{"formula": "orthorhombic Ca₂Pt₅Be₄", "sg": "Fmmm, #69", "xc": "r2SCAN meta-GGA", "volume per atom [Å3/atom]": 15.7}
{"formula": "hexagonal Sc₃Ti₄", "sg": "P6₃/m, #176", "xc": "r2SCAN meta-GGA", "average Bader volume per Sc atom [Å³]": 14.6, "average Bader volume per Ti atom [Å³]": 24.7}
{"formula": "monoclinic K₂AcUSe₄", "sg": "P2/m, #10", "xc": "r2SCAN+rVV10", "calculated VBM–CBM gap [eV]": 0.18}
{"formula": "hexagonal SrCaGa₂Si₂", "sg": "P6₃/mmc, #194", "xc": "r2SCAN meta-GGA", "wavelength of the reflectance dip [nm]": 700, "reflectance at the dip minimum [%]": 28}